Simulation summary

r2SCAN predicts that NbMoCo6 in P-6m2 has a ΔHf of 0.1 eV atom⁻¹.
r2SCAN+rVV10 predicts that C₁₀H₁₂N₂O₅ in P2₁ has a ΔHf of -0.4 eV atom⁻¹.
r2SCAN gives La6RuRhIr2 in R3 a ΔHf of -0.6 eV atom⁻¹.
r2SCAN predicts that Cu₉MgSb₂ in R-3m has a ΔHf of 0.1 eV atom⁻¹.